{"formula": "ordinary Si-Si bond with 2 additional hydrogen atoms close to the interface between SiO₂ and Si₀.₅Ge₀.₅(001) coherently strained to Si", "case": "1.6 Å from interface 1 on the Si₀.₅Ge₀.₅ side", "xc": "DFT-HSE06", "remark": "one site in one model; the passivant doesn't stay bonded at the defect; the defect moves or rebonds away from this site; its rebonding leaves an atom further out short of a bond; its depth differs with its charge; not checked against measurements", "passivation energy gain relative to 2 free H atoms (positive = bound), for charge +1 both with and without the added atoms [eV]": 3.93}
{"formula": "non-crystalline GeSe₂", "case": "reaction Ge-Se + HF → Ge-F + H-Se of one molecule with one Ge-Se bond, lowest value found among bonds of this type", "xc": "rev-vdW-DF2 on r2SCAN+rVV10 geometries", "remark": "the same calculation in r2SCAN+rVV10 missed its lab check on reaction energies; a learned potential made the glass", "reaction energy relative to the gas-phase molecule and the pristine glass (negative = exothermic) [eV]": -0.22}
{"formula": "gaseous WO2(OtBu)2", "case": "name: bis(tert-butoxo)dioxotungsten", "xc": "binary-encounter-Bethe (BEB) theory on G0W0 levels//ωB97X-D3(BJ)", "remark": "not checked against measurements", "total electron-impact ionization cross section at 12 eV [Å²]": 0.413, "total electron-impact ionization cross section at 15 eV [Å²]": 3.05, "total electron-impact ionization cross section at 20 eV [Å²]": 10.2, "total electron-impact ionization cross section at 30 eV [Å²]": 21.1, "total electron-impact ionization cross section at 50 eV [Å²]": 30.6, "total electron-impact ionization cross section at 70 eV [Å²]": 33.1}
{"formula": "amorphous In-Ga-Zn oxide (In:Ga:Zn = 2:1:2)", "case": "hydroxyl's O at interstitial H (charge -1; with two electrons trapped on metals)", "xc": "LAK on r2SCAN geometries", "remark": "such values missed their lab check; a learned potential made the glass; most sites may ionize in a larger cell; some sites aren't minima in HSE06; most sites include a lasting rearrangement of the glass; most sites are probably less stable than at charge +1", "¹⁷O C_Q magnitude (mean of 30 sites) [MHz]": 5.58, "¹⁷O C_Q magnitude (min of 30 sites) [MHz]": 3.34, "30-site maximum of the magnitude of C_Q = eQV_zz/h for O-17 [MHz]": 7.47, "spread (1 s.d.) in the absolute value of the nuclear quadrupole coupling constant C_Q of ¹⁷O among 30 sites [MHz]": 1.13, "site-averaged ¹⁷O quadrupolar coupling magnitude abs(C_Q) over 3 sites bonded to 2 In [MHz]": 6.35, "average absolute ¹⁷O quadrupole coupling constant C_Q for the 3 sites where O is bonded to 2 In and 1 Ga [MHz]": 4.67}
{"formula": "the reaction CHOH* → HCO* + H* on Si/Ti-terminated Ti5Si3(0001)", "xc": "rev-vdW-DF2", "remark": "not checked against measurements; the program warned about an electronic state", "surface reaction energy ΔE, each adsorbate in its own cell [eV]": -2.33}
{"formula": "V_O–2H complex near the HfO₂/Si(001) interface", "case": "d = 2.7 Å from interface 1 (upper Si(001)/a-HfO₂ interface) into amorphous HfO₂", "xc": "DFT-HSE06", "remark": "one site in one model", "net spin magnetic moment in charge state +1 [Bohr magnetons]": 1, "largest Hirshfeld-projected spin on any one atom, an Si atom, charge state +1 [Bohr magnetons]": 0.53}
{"formula": "the aqueous cleavage of the Ti-O bond of Ti(OH)3-OTi(OH)3 (a cluster model of TiO2) by acetic acid", "case": "3 further explicit waters, etchant at 1 mol/L, a path on which the metal first binds the new group", "xc": "LC-ωPBE-D3(BJ)/SMD//B3LYP-D4", "remark": "this method missed its lab check; rough, as its top isn't a saddle; B3LYP-D4 and ωB97M-V disagree, so the saddle may be misplaced; the metal has fewer neighbors than in many solids, so may react far more easily than its film; the metal may hold too few waters; ωB97M-V's barriers on metals are below measured ones; forms with a further bridge, which can be much lower, were left out", "overall free-energy barrier ΔG‡ (25 °C, largest climb from the reactants or any earlier minimum, even an off-pathway one) [kJ mol⁻¹]": 40.8, "per-bond log10 TST rate (rate in s⁻¹) for 1 M etchant at T = 25 °C": 5.6}
{"formula": "hexagonal Be", "sg": "#194", "case": "under (0001)[11̄00] shear, all other stress components relaxed", "xc": "RPBE", "remark": "the same calculation in r2SCAN missed its lab check", "ideal shear strength (first maximum of the true stress) [GPa]": 16.4}
{"formula": "TS1 for Ge–O cleavage by HF in the GeO₂ cluster model Ge(OH)₃-OGe(OH)₃ in aqueous solution", "case": "1 further explicit water, etchant at 1 mol/L, associative path; at this point: Ge-F forms and H transfer", "xc": "ωB97M-V/SMD//B3LYP-D4", "WBI of the Ge–O bond to the leaving group": 0.69, "IAO atomic charge at the Ge centre [e]": 1.75, "charge of the departing O atom in the intrinsic atomic orbital basis [e]": -0.94, "Wiberg bond order (WBO) of the forming germanium–fluorine bond": 0.20}
{"formula": "a-InGaZnO₄ obtained at a quenching rate of 270 K ps⁻¹", "case": "Zn atom (bonded to 4 O; 2.58 Å from the defect) at interstitial H (charge +1; as a hydroxyl; nearest metals Zn at 2.6 Å, In at 2.6 Å, In at 2.7 Å, Zn at 2.9 Å and Ga at 3.2 Å)", "xc": "LAK on r2SCAN geometries", "remark": "such values missed their lab check; a learned potential made the glass; includes a lasting rearrangement of the glass", "⁶⁷Zn quadrupolar coupling constant C_Q [MHz]": -13.6}
{"formula": "cubic InP", "sg": "#216", "case": "P primary knock-on atom (PKA), PKA bonded to 4 In, 144-atom supercell, T = 0 K, recoil about 3° off [111] and 68° from the direction to a bonded neighbor, impact parameter 2.2 Å with the In atom 4.4 Å ahead, single trajectory at a PKA energy of 9.09 eV", "xc": "PBEsol on r2SCAN geometries", "remark": "not checked against measurements", "maximum potential energy along the trajectory relative to the perfect crystal [eV]": 7.14}
{"formula": "Si(100)-(2×1) fully terminated by H–Si–Si–NH₂ dimers, all oriented the same way along the row", "case": "reaction N-H* + ZrCp(NMe2)3 → N-Zr(C5H5)(NMe2)2* + HNMe2 (first ligand exchange), 1.18 nm² supercell", "xc": "RPBE//r2SCAN+rVV10", "remark": "not checked against measurements", "adsorption energy E_ads of the reactant (negative = exothermic) [eV]": 0.45, "overall reaction energy ΔE (isolated reactants → isolated products) [eV]": 0.21, "pre-desorption reaction energy E_rxn (vs. separated reactants) [eV]": 1.21, "energy of desorption of the volatile reaction product [eV]": -1.00}
{"formula": "zinc-blende Si₀.₅Ge₀.₅", "case": "nearest-neighbor Oᵢ–V_{Si} pair, ordered-alloy cell, N↑ − N↓ equivalent to 0 μB with defect charge 0 and 1 μB with defect charge -1", "xc": "r2SCAN + one-dimensional multiphonon theory with HSE06 coupling", "remark": "the same atoms are lower as another defect; from an extrapolated curve; other routes probably dominate; such values missed their lab check badly, and real capture can be far faster", "electron capture cross-section σ_n at 300 K via direct multiphonon emission, defect charge q = 0 before capture [cm²]": 7.9e-19}
{"formula": "baddeleyite-type HfO₂", "case": "nearest-neighbor Nb_{Hf}–Lu_{Hf} pair, charge +1, spin 1/2, about C1 symmetry, nucleus: O with 3 Hf at 2.06 to 2.16 Å, 2.65 Å from the atom with the most spin", "xc": "DFT-HSE06", "smallest-magnitude principal value of the ¹⁷O hyperfine tensor [MHz]": 0.17, "¹⁷O principal hyperfine coupling constant (middle by magnitude) [MHz]": 0.31, "principal component of A(¹⁷O) with the largest absolute value [MHz]": -36.6, "core-polarization contribution to the ¹⁷O isotropic hyperfine coupling constant [MHz]": 10.4}
{"formula": "a-GaZnO (Ga:Zn = 1:5)", "case": "O atom (bonded to 1 Ga and 3 Zn; 3.18 Å from the defect) at interstitial H (charge -1; as H on metal; nearest metals Zn at 1.6 Å, Zn at 1.7 Å, Ga at 3.3 Å, Zn at 3.4 Å and Zn at 3.5 Å)", "xc": "HSE06 on r2SCAN geometries", "remark": "such values missed their lab check; a learned potential made the glass; usually not the lowest form at this charge; includes a lasting rearrangement of the glass", "¹⁷O QCC (C_Q) [MHz]": 3.33}
{"formula": "c-In₂O₃", "case": "nearest-neighbor Mo_{In}–Al_{In} pair, charge +3, C1 symmetry, local vibrational mode: the highest of 3 found about its light atoms, mostly of atoms other than the defect's Al", "xc": "HSE06 at r2SCAN's lattice", "remark": "its lab check passed, but had no case like this; the structure may be metastable in r2SCAN; further local modes may be missing; may lie within the host's longitudinal optical band", "harmonic frequency [cm-1]": 651}